DFT results

trigonal CaZrIrO6 (space group P-31c); HSE; theoretical E_gap: 2.03 eV